First-principles data

crystal & symmetry & theory & modulus of elasticity in shear [GPa] & Young's modulus E [GPa] \\
\hline
Al3Si9O3N13 & P6_3/m & r2SCAN & 105 & 272 \\
LiSc2O3 & I4/mmm & r2SCAN & 112 & 276 \\